DFT results

With vdW-DF, we obtain for LiAgSO4 (I-4) (remark: doubtful) a hole effective mass (harmonic mean over directions) of 8.059 m_0.
Calculations on monoclinic Ba2InGaO5 (Cm) (+1% (001) biaxial strain) with mBJ yield a hole effective mass (harmonic mean over directions) of 4.308 m_0.